Computed values

r2SCAN+rVV10 gives tetragonal KAg2VS4 (I-4) (NM calculation) a formation energy from the elements of -0.7 eV per atom.
Measurements on LiBF4 (P3121) find a density of 1.967 g/cm³. PBE0 predicts that orthorhombic LiBF4 (Pmn21) has a calculated direct band gap of 12.09 eV, a density of 2.54 g/cm3 and a decomposition energy ΔEd (compound minus competing phases) of 33 meV per atom.